DFT results

Compound & Space group & System & Method & Calculated lowest direct bandgap [eV] & measured \\
\hline
CuSn₂GaO₄(100) slab & C2/m, No. 12 & film 16.9 angstroms in thickness & HISS & 2.863 & - \\
Sr₃Al₂O₆(101) slab & I4/mmm, No. 139 & film 11.0 angstroms in thickness & sX-LDA & 4.224 & bulk Sr3Al2O6 (Pa-3): band gap 6.3 eV \\
NaAgIn₂Te₄(100) slab & I-42m, No. 121 & film 9.6 angstroms in thickness & HSE06 hybrid DFT & 1.355 & - \\
SnGeBi₂Se₅ & Cm, No. 8 & - & DFT-LDA & 0.296 & - \\
ZrTiTe₃(010) slab & P2₁/m, No. 11 & film 7.6 angstroms in thickness & HSE06 hybrid DFT & 0.525 & - \\
Rb3CoH6 & Fm-3m & (110) surface, 11.9 Å film & HSE06 hybrid DFT & 2.866 & - \\
Mo₂S₃Te & Pmc2₁, No. 26 & - & sX-LDA & 1.424 & - \\
LiSn3BiTe5 & - & (11-20) film, about 9 Å thick (on the ordered crystal's own axes), with Ge for the outermost Sn & PBEsol+D3(BJ) & 0.571 & - \\
BeCdSe₂(100) slab & Pna2₁, No. 33 & film 13.5 angstroms in thickness & HSE06 hybrid DFT & 2.881 & - \\
Sc₂Se₃(010) slab & P2₁/m, No. 11 & film 3.8 angstroms in thickness & HSE06 hybrid DFT & 2.793 & bulk Sc2Se3 (Fddd): band gap 2.13 eV \\
Ba₂InPbP & - & (010) film, approximately 10 Å thick, indexed in the ordered unit cell, with Ga on the outermost In sites & HSEsol & 0.295 & - \\
FrHPo & Amm2 & (010) surface, 6.2 Å film & HSE06 hybrid DFT & 0.940 & - \\
BaIrP & Cmce & (001) surface, 7.7 Å film & HSE06 hybrid DFT & 0.413 & - \\
Hg₃Zn₂Te₅(100) slab & C2, No. 5 & film 15.0 angstroms in thickness & vdW-DF3-opt2 & 0.769 & - \\
MgCdS2 & R3m & (11-20) surface, 8.1 Å film & r2SCAN+D3(BJ)-ATM & 2.784 & - \\
KSnBr₃(100) slab & Cmcm, No. 63 & film 6.4 angstroms in thickness & HISS & 2.107 & - \\
anatase TiO₂(101) slab & - & film 10.5 angstroms in thickness & HSE06 hybrid DFT & 4.648 & bulk TiO2 (anatase, I41/amd): smallest direct gap 3.5 eV \\
Cu₂ZrS₃ & P2₁/m, No. 11 & sheet, 1-layer & HISS & 1.958 & - \\
WInO₄(001) slab & P2₁/c, No. 14 & film 10.6 angstroms in thickness & HSE06 hybrid DFT & 2.404 & - \\
BaMg₂S₃(010) slab & Immm, No. 71 & film 10.3 angstroms in thickness & WC & 2.045 & - \\
In₄PAsSb₂(11-20) slab & P3m1, No. 156 & film 11.0 angstroms in thickness & HSE06 hybrid DFT & 1.225 & - \\
hexagonal YH₃O₃(0001) slab & - & film 5.2 angstroms in thickness & DFT (PBEsol) & 4.005 & - \\
Ba₄SbBr₅(010) slab & C2/m, No. 12 & film 9.8 angstroms in thickness & mBEEF & 1.723 & - \\
SrMg₂F₆(11-20) slab & P-31m, No. 162 & film 10.5 angstroms in thickness & DFT (PBEsol) & 6.145 & - \\